Computed values

[r2SCAN+rVV10] RbTlHfS3 (space group P21/m): principal EFG component V_zz at the Rb site = 5.40 ×10²¹ V/m², EFG asymmetry (Rb) = 0.70, magnitude of C_Q(Rb) = 17.4 MHz, highest ν_NQR(Rb) = 9.40 MHz, principal EFG component V_zz at the Tl site = -13.6 ×10²¹ V/m², EFG asymmetry (Tl) = 0.61
[r2SCAN+U] LiFe(SeO3)2 (space group I-42d): principal EFG component V_zz at the Se site = -34.8 ×10²¹ V/m², EFG asymmetry (Se) = 0.09
[r2SCAN] ScNbAs (scandium niobium arsenide) (space group Pnma, No. 62): principal EFG component V_zz at the Sc site = 0.85 ×10²¹ V/m², EFG asymmetry (Sc) = 0.63, magnitude of C_Q(Sc) = 4.50 MHz, highest ν_NQR(Sc) = 0.924 MHz, principal EFG component V_zz at the Nb site = -3.20 ×10²¹ V/m², EFG asymmetry (Nb) = 0.23
[r2SCAN+rVV10] C4H2N4S4 (space group C2/c, No. 15): principal EFG component V_zz at the H site = 2.70 ×10²¹ V/m², EFG asymmetry (H) = 0.06, magnitude of C_Q(H) = 0.187 MHz, highest ν_NQR(H) = 0.143 MHz
[r2SCAN] TiPdZn (space group P63/mmc): principal EFG component V_zz at the Ti site = 1.42 ×10²¹ V/m², EFG asymmetry (Ti) = 0.05, magnitude of C_Q(Ti) = 8.46 MHz, highest ν_NQR(Ti) = 1.81 MHz, principal EFG component V_zz at the Pd site = 7.42 ×10²¹ V/m², EFG asymmetry (Pd) = 0.02
[r2SCAN] Ba3P3O10Br (space group P212121): principal EFG component V_zz at the Br site = -4.35 ×10²¹ V/m², EFG asymmetry (Br) = 0.41, magnitude of C_Q(Br) = 32.5 MHz, highest ν_NQR(Br) = 16.7 MHz
[r2SCAN] hedyphane (Ca2Pb3(AsO4)3Cl): principal EFG component V_zz at the As site = -3.54 ×10²¹ V/m², EFG asymmetry (As) = 0.89, magnitude of C_Q(As) = 26.6 MHz, highest ν_NQR(As) = 15.0 MHz, principal EFG component V_zz at the Cl site = -0.063 ×10²¹ V/m², EFG asymmetry (Cl) = 0.00
[r2SCAN+rVV10] Sr2C2At (space group C2/c, No. 15): principal EFG component V_zz at the Sr site = -5.07 ×10²¹ V/m², EFG asymmetry (Sr) = 0.29, magnitude of C_Q(Sr) = 37.4 MHz, highest ν_NQR(Sr) = 6.19 MHz, principal EFG component V_zz at the C site = -6.09 ×10²¹ V/m², EFG asymmetry (C) = 0.11
[r2SCAN+U] Na2AgPuBr6 (sodium silver plutonium bromide) (space group P2_1/c, No. 14): principal EFG component V_zz at the Na site = -0.45 ×10²¹ V/m², EFG asymmetry (Na) = 0.91, magnitude of C_Q(Na) = 1.13 MHz, highest ν_NQR(Na) = 0.635 MHz, principal EFG component V_zz at the Ag site = 3.91 ×10²¹ V/m², EFG asymmetry (Ag) = 0.51
[r2SCAN] Cs2Mg(SeO4)2·6H2O (space group P2_1/c, No. 14): principal EFG component V_zz at the Cs site = 3.94 ×10²¹ V/m², EFG asymmetry (Cs) = 0.21, magnitude of C_Q(Cs) = 0.327 MHz, highest ν_NQR(Cs) = 0.070 MHz, principal EFG component V_zz at the Mg site = -0.81 ×10²¹ V/m², EFG asymmetry (Mg) = 0.55
[r2SCAN] HfMoAl (space group Pnma): principal EFG component V_zz at the Hf site = 15.9 ×10²¹ V/m², EFG asymmetry (Hf) = 0.37, magnitude of C_Q(Hf) = 1295 MHz, highest ν_NQR(Hf) = 274 MHz, principal EFG component V_zz at the Mo site = -4.30 ×10²¹ V/m², EFG asymmetry (Mo) = 0.20
[r2SCAN] LaZnAsN (space group P63mc): principal EFG component V_zz at the N site = 2.61 ×10²¹ V/m², EFG asymmetry (N) = 0.00, magnitude of C_Q(N) = 1.29 MHz, highest ν_NQR(N) = 0.966 MHz